{"formula": "NiRh2Ir", "sg": "P4mm", "xc": "DFT (r2SCAN)", "ωp [eV]": 7.31, "RMS Fermi velocity [×10⁵ m/s]": 5.11, "product of electrical resistivity ρ and carrier mean free path λ [×10⁻¹⁶ Ω m²]": 5.05, "ωp,min [eV]": 6.90, "largest intraband plasma frequency [eV]": 7.51, "best-axis ρλ [×10⁻¹⁶ Ω m²]": 4.80}